Simulation summary

## AuPO4 [C2/c, monoclinic], (11-1) surface, terminated by O (out of PO2) over PO (out of PO2) and O, from the bulk band edges
r2SCAN meta-GGA results
valence band maximum below the vacuum level: 8.10 eV

## BaBiO4B [Pnma, orthorhombic], (101) surface, terminated by 2 O over O, from the bulk band edges
HSE06 hybrid DFT results
valence band maximum below the vacuum level: 6.59 eV

## SrBiO3 [P21/c], (001) surface, ending in 2 O over 2 Bi, from the bulk band edges
HSE06 hybrid DFT results
valence band maximum below the vacuum level: 5.12 eV

## AuSc3O6 [P-1], (100) surface, ending in O over Sc, from the bulk band edges
HSE06 hybrid DFT results
valence band maximum below the vacuum level: 6.55 eV